With LAK on r2SCAN geometries, we obtain for a Zn atom (bonded to 4 O; 3.77 Å from the defect) at an O vacancy with one H 3.6 Å away (charge -1; as H on metal; the missing O was bonded to 2 In and 2 Zn; the metals nearest to the vacant site are In at 1.8 Å, In at 2.1 Å, Zn at 2.3 Å, Zn at 2.4 Å and In at 3.5 Å) in amorphous oxide with a metal composition of In:Ga:Zn = 1:1:4 (remark: such values missed their lab check; a learned potential made the glass; it may ionize in a larger cell; metals trap two of the electrons, and in HSE06 such forms are almost never as stable as charge +1) a ⁶⁷Zn quadrupolar coupling constant C_Q of -26.6 MHz.
With HISS, we obtain for a vacancy of Al in θ-Al2O3 in C2/m (on the Al site with 4 O neighbours at a mean 1.77 Å, net spin 3 μB at charge +2 and 2 μB at charge +1) (remark: the same atoms are lower as another defect; the spin is unsure; from an extrapolated curve; such barriers missed their lab check, and real ones can be far lower) a non-radiative hole-capture barrier by Marcus theory, starting from charge state +1 of 0.19 eV.
With r2SCAN+rVV10, we obtain for a shorted capacitor of wurtzite Al0.67Sc0.33N (0001) between a platinum (111) bottom electrode and a gold (111) top electrode (8 cation planes thick, ordered alloy with zigzag chains of the rarer cation, fcc Pt and fcc Au strained to fit the film, abrupt single-domain model, polarized toward the top interface, at the interface that the polarization points away from) (remark: not checked against measurements) an area-normalised count of contacts from film nitrogen to electrode platinum of 10.9 per nm², a minimum distance between N in the film and Pt in the electrode of 2.09 Å, a ⟨d⟩ of N(film)–Pt(electrode) contacts of 2.13 Å, an area-normalised count of contacts from film scandium to electrode platinum of 14.5 per nm², a minimum distance between Sc in the film and Pt in the electrode of 2.65 Å and a ⟨d⟩ of Sc(film)–Pt(electrode) contacts of 3.31 Å.
Calculations on near-interface N_O with added H in a-SiO2/a-InGaZnO4 (model 2) (d_int = 6.4 Å (in a-InGaZnO4, from interface #1)) with r2SCAN (remark: one site in one model; the glass itself may hold the carrier; includes a wider rearrangement of the stack; an unsure charge correction; its depth differs with its charge; the same calculation in HSE06 missed its lab check) yield a trap energy E_T − E_V for the +5/0 transition, with respect to the a-InGaZnO4 valence band of 0.68 eV.
Calculations on the gas-phase dissociative ionization e⁻ + AsMe2(NEt2) → AsMe2 + NEt2⁺ (rearranged) + 2 e⁻ with B2GP-PLYP-D3(BJ)//ωB97X-D3(BJ) (remark: not checked against measurements) yield a thermodynamic threshold energy at 0 K of 7.45 eV.
With ωB97M-V/C-PCM//B3LYP-D4, we obtain for the aqueous oxidation of the Si-Si bond of Si(OSiH3)(SiH3)(OH)-SiH3 (a cluster model of silicon with oxygen) by peracetic acid (3 further explicit waters, etchant at 1 mol/L, multistep oxidation) (remark: this method missed its lab check; no saddle was found, so a constrained structure stands in for it) a ΔG of TS1 for Si-O bond formation at 25 °C with respect to the separate reactants of 85.2 kJ/mol.
Calculations on rhodium interstitial in hydrogenated SiCN glass, 21 at.% hydrogen (charge state +3, E_F at midgap, averaged over the lowest-energy site of each cell) with HSE06 on r2SCAN geometries (remark: not checked against measurements; the glass is a bond-switching model; the guest binds to a flaw of the glass in some cells) yield a solution energy (atomic Rh reference) of -1.76 eV.
Calculations on B at the coincidence interface of Mo(110) with β-Si3N4(0001) (one solute atom per 1.05 nm², matched at 15:2 surface cells, rotated by 19.5°, Si3N4 strained by 3.6% and 1.5%) with RPBE (remark: not checked against measurements; an idealized interface, with no sites tried inside the Si3N4) yield a segregation energy at the most stable site, relative to an interstitial site in bulk Mo (negative = favorable segregation) of -1.83 eV.
With HSE06 on r2SCAN geometries, we obtain for an H atom (of a hydroxyl; nearest O at 1.089 and 1.37 Å; its O has Ga at 1.87 Å (which has 4 O), Ga at 1.88 Å (4 O)) at interstitial H (charge -1; as a hydroxyl; nearest metals Ga at 2.4 Å, Ga at 2.4 Å, Ga at 2.5 Å, Ga at 2.7 Å and In at 2.9 Å) in amorphous In-Ga oxide (In:Ga = 1:2) (remark: such values missed their lab check, which had only other elements; a learned potential made the glass; metals trap two of the electrons, and in HSE06 such forms are almost never as stable as charge +1; includes a lasting rearrangement of the glass) a ²H C_Q of 0.058 MHz and an EFG tensor asymmetry of 0.33.
Calculations on an O atom (bonded to 2 In, 1 Ga and 1 Zn; 2.77 Å from the defect) at an O vacancy holding one H (charge -1; as H on metal; the missing O was bonded to 1 In, 1 Ga and 1 Zn; nearest metals Ga at 1.5 Å, In at 1.8 Å, Zn at 2.1 Å, In at 3.6 Å and In at 3.6 Å) in amorphous oxide with a metal composition of In:Ga:Zn = 2:1:1 with r2SCAN (remark: such values missed their lab check; a learned potential made the glass; it may ionize in a larger cell; metals trap two of the electrons, and in HSE06 such forms are almost never as stable as charge +1) yield a C_Q (e²qQ/h) of ¹⁷O of 3.05 MHz and an EFG tensor asymmetry of 0.80.
With r2SCAN, we obtain for an O atom (bonded to 1 In, 1 Ga and 1 Zn; to 1 In, 1 Ga and 2 Zn without the defect; 3.46 Å from the defect) at an O vacancy (charge +2; the missing O was bonded to 1 In and 2 Ga; nearest metals Ga at 1.8 Å, In at 2.4 Å, Ga at 2.7 Å, Ga at 3.2 Å and In at 3.6 Å) in amorphous In-Ga-Zn oxide (In:Ga:Zn = 1:1:2) (remark: not checked against measurements; a learned potential made the glass; without the cell's charged background, about 0.2 eV higher per unit of positive charge; with the core hole its sign may differ) an initial-state ΔBE(O 1s) vs. the O mean in the defect-free film of 0.06 eV and an O 1s binding energy shift in the initial-state approximation, relative to the same atom without the defect of -0.12 eV.
Calculations on the etch step *RuO2Cl + *Cl → RuO2Cl2(g) (the Ru is an adatom, and takes Cl from the terrace) on Ru(10-10) with 1.1 Cl per nm² on its terrace (0.92 nm² cell) with r2SCAN+rVV10 (remark: r2SCAN+rVV10's magnetism here may be an artefact) yield a transition-state Bader charge of the reacting Cl atom of -0.49 e.
Calculations on the In_{Hf}-La_{Hf} associate in monoclinic hafnium dioxide (charge -1, spin 1/2, about C1 symmetry, nucleus: Hf with 7 O at 2.03 to 2.31 Å, 2.16 Å from the atom with the most spin) with DD-PBE0 on HSE06 geometries (remark: this charge is never the stable one; the isotropic part lacks core polarization) yield a ¹⁷⁷Hf isotropic hyperfine parameter a_iso of -2.18 MHz and a ¹⁷⁷Hf anisotropic hyperfine parameter b (A∥ = a + 2b) of 1.85 MHz.
With HSE06 at r2SCAN's lattice, we obtain for the N_{O}-Si_{Ga} associate in beta-gallia in C2/m (charge 0, at a 4-fold site of O and a 4-fold site of Ga, Cs symmetry, local vibrational mode: the 2nd highest of 4) (remark: its lab check passed, but had no case like this; may lie within the host's longitudinal optical band) a harmonic wavenumber ν̃ of 850 cm^-1.
With r2SCAN, we obtain for the F_{O}-F_{i} associate in indium gallium zinc oxide in P2/m (ordered cation arrangement, O site bonded to 2 Ga and 2 Zn at 1.99 Å on average, net magnetization 1 μB (q = +1), 0 μB (q = 0)) (remark: one charge would lose its carrier to a band; this method missed its lab check) a trap level E_t − E_v (+/0) of -0.13 eV and a trap depth E_c − E_t (+/0) of 1.93 eV.
With RPBE//r2SCAN+rVV10, we obtain for the etch step *Y + *OH + HF(g) + NH3(g) → *Y-F + H2O(g) + NH3(g) (HF turning OH into H2O, with NH3 as the proton's relay) on hydroxylated bixbyite Y2O3(111), with 3.1 bridging OH per nm² (1.94 nm² slab cell) (remark: not checked against measurements) an E_rxn, isolated reactants to isolated products of -0.69 eV.